formula, case, method, remark, result
amorphous Hf2Si2O5N2, "reaction Si-N + H2 → Si-H + H-N of one molecule with one Si-N bond, at one 1.78 Å bond picked for a low product, with the attacked Si bonded to 3 O and 1 N, and the leaving N to 3 Si at angles of 116° and 120° to the bond, with the molecule beside it, before it reacts", r2SCAN+rVV10, a learned potential made the glass, Bader charge of the attacked Si 3.21 e; Bader charge of the leaving N -2.30 e; Bader charge of the molecule's attacking H 0.02 e; Bader charge of the transferred H -0.02 e
Si₂N₂O glass, "reaction Si-N + HCl → Si-Cl + H-N of one molecule with one Si-N bond, at one 1.72 Å bond picked for a low transition state, with the attacked Si bonded to 1 O and 3 N, and the leaving N to 3 Si at angles of 87° and 122° to the bond, in the product", r2SCAN+rVV10, a learned potential made the glass; the attacked bond doesn't fully break, Bader charge of the attacked Si 3.09 e; Bader charge of the leaving N -2.00 e; Bader charge of the molecule's Cl -0.75 e; Bader charge of the transferred H 0.44 e